Calculated properties

triclinic AgInSe₃Zn in P1 was studied in HSE06, where its average volume per atom equals 26.5 Å³/atom. Within r2SCAN, trigonal CsH₆IrPb in P3m1 is found to have a lowest optical phonon frequency at Γ (imaginary shown as negative) of 51.00 cm⁻¹, a direction-averaged optical dielectric constant of 4.588, a long-wavelength refractive index n∞ averaged over polarisation directions of 2.142 and a Δn (ne − no) of -0.444. rhombohedral HgInPTe in R3m (ε_biax = +1.5% in the (10-10) plane) was studied in HSE06, where its average volume per atom equals 30.5 Å³/atom. Within PBEsol, tetragonal ordered Mg₀.₅Zn₀.₅PbAs₂ in I-4 (+2.4% [100] uniaxial strain, lateral dimensions fixed) (remark: without LO-TO splitting) is found to have a highest Γ-point phonon frequency of 285 cm⁻¹. orthorhombic Mg₃O₅Sr₂ in Immm was studied in PBEsol, where its average volume per atom equals 12.8 Å³/atom. Mg6TeS5 in Cm was studied in HSE06+D3(BJ), where its highest Γ-point phonon frequency of the simulation cell equals 416.2 cm⁻¹. Within PET-OMat-S (machine-learned potential), orthorhombic ordered Rb₀.₅Li₀.₅I in Immm is found to have a formation energy of -1.46 eV/atom. Within HSE06, orthorhombic ordered W₀.₇₅Mo₀.₂₅ in Cmmm is found to have a DOS within ~0.2 eV of EF of 0.361 states/eV per atom. trigonal As₃In₆NP₂ in P3m1 (ε_biax = -2% in the (0001) plane) was studied in r2SCAN, where its lattice strain perpendicular to the (0001) planes equals 1.205 %. tetragonal F₂FeO₂Sr₂ in I4/mmm (uniaxial strain ε = -1.2% along [110]) was studied in PBEsol, where its calculated energy gap equals 0.00 eV. rhombohedral Pb₄PtS₄Se in R-3m was studied in rev-vdW-DF2, where its average volume per atom equals 25.3 Å³/atom. Within HSE06, orthorhombic Al₄As₄BSb in Imm2 (P = 6 GPa) is found to have a calculated lowest direct bandgap of 1.740 eV. rhombohedral CsInO₂ in R-3m was studied in r2SCAN (remark: doubtful), where its hole effective mass mh* harmonically averaged over directions equals 0.999 m_0. orthorhombic C₄Ru₂VW in Pmm2 was studied in PBEsol, where its average volume per atom equals 9.5 Å³/atom. Within r²SCAN+D4, trigonal lithium monosilicide in P3m1 is found to have a calculated energy gap of 0.00 eV. Within PBEsol, Al3In2NAs4 in Imm2 is found to have a K0 of 75 GPa.